HSE predicts that B interstitial defect in a-HfO2/a-SiO2 sandwiched by two TiN(001) electrodes with 1.7 excess O/nm² (1.5 Å from the electrode's outer plane at interface 1 (with the amorphous HfO2), 8.6×10¹³ per cm²) (remark: one site in one model; includes a wider rearrangement of the stack; not checked against measurements) has a formation energy at the electrode's Fermi level (against α-rhombohedral B) of 1.34 eV.